First-principles data

Q: What does rev-vdW-DF2 give for a 6-layer stack of BN in Ab Bc Ab Bc Ca Ab stacking (stacking written from the bottom layer up, anion sites capitalized) (remark: not checked against measurements)?
A: The ΔV (electrostatic potential averaged over atomic sites, layer 2 − layer 1, counted from the bottom) is 157.1 mV, the ΔV (electrostatic potential averaged over atomic sites, layer 3 − layer 2, counted from the bottom) is -128.9 mV, the ΔV (electrostatic potential averaged over atomic sites, layer 4 − layer 3, counted from the bottom) is 136.5 mV, the ΔV (electrostatic potential averaged over atomic sites, layer 5 − layer 4, counted from the bottom) is 139.9 mV and the ΔV (electrostatic potential averaged over atomic sites, layer 6 − layer 5, counted from the bottom) is 108.0 mV.

Task: estimate the r²SCAN+rVV10 result for a 6-layer stack of WS2 in AbA BcB CaC AbA CaC BcB stacking (stacking written from the bottom layer up, anion sites capitalized) (remark: not checked against measurements).
Answer: ΔV (electrostatic potential averaged over atomic sites, layer 2 − layer 1, counted from the bottom) -46.5 mV, 2D electron density gained by layer 2 from layer 1 beneath it 1.64 ×10¹² cm⁻², ΔV (electrostatic potential averaged over atomic sites, layer 3 − layer 2, counted from the bottom) -54.8 mV, 2D electron density gained by layer 3 from layer 2 beneath it 1.69 ×10¹² cm⁻², ΔV (electrostatic potential averaged over atomic sites, layer 4 − layer 3, counted from the bottom) -54.9 mV and 2D electron density gained by layer 4 from layer 3 beneath it 1.72 ×10¹² cm⁻²

Q: What does HSE06 on r²SCAN+rVV10 geometries give for a 4-layer stack of GaSe in AbbA CaaC AbbA BccB stacking (sites lettered from the bottom, anions in capitals) (remark: not checked against measurements)?
A: The ΔV (electrostatic potential averaged over atomic sites, layer 2 − layer 1, counted from the bottom) is 23.9 mV, the ΔV (electrostatic potential averaged over atomic sites, layer 3 − layer 2, counted from the bottom) is -15.7 mV and the ΔV (electrostatic potential averaged over atomic sites, layer 4 − layer 3, counted from the bottom) is -23.6 mV.

Q: What does HSE06 on r²SCAN+rVV10 geometries give for a 6-layer stack of MoS2 in AbA CaC AbA CaC AbA BcB stacking (sites lettered from the bottom, anions in capitals) (remark: not checked against measurements)?
A: The ΔV (electrostatic potential averaged over atomic sites, layer 2 − layer 1, counted from the bottom) is 55.9 mV, the ΔV (electrostatic potential averaged over atomic sites, layer 3 − layer 2, counted from the bottom) is -49.5 mV, the ΔV (electrostatic potential averaged over atomic sites, layer 4 − layer 3, counted from the bottom) is 49.9 mV, the ΔV (electrostatic potential averaged over atomic sites, layer 5 − layer 4, counted from the bottom) is -51.0 mV and the ΔV (electrostatic potential averaged over atomic sites, layer 6 − layer 5, counted from the bottom) is -56.7 mV.